First-principles data

Crystal; System; Theory; Remark; Base-10 logarithm of the forward reaction rate constant in s⁻¹ at 200 °C; Base-10 logarithm of the forward reaction rate constant in s⁻¹ at 300 °C; Base-10 logarithm of the forward reaction rate constant in s⁻¹ at 400 °C; log10 of the reactive uptake coefficient per gas-surface collision at T = 300 °C
Rh(hfac)(CO)2(ads) → Rh(hfac)(CO)(ads) + CO(ads) on Rh(211) bearing 4.5 Si atoms per square nanometre; 1.78 nm² cell, hfac: hexafluoroacetylacetonate; harmonic transition-state theory on r2SCAN+rVV10//rev-vdW-DF2; "the same calculation in rev-vdW-DF2 missed its lab check on clean surfaces' barriers; DFT didn't follow the whole path; the slab's lower magnetic state isn't used; may be too fast, as any rise to the separated fragments isn't counted"; 10.5; 11.0; 11.4; 0.0